When tetragonal BeMgS2 [I-42d] is calculated with r²SCAN, the low-frequency dielectric constant is 7.2.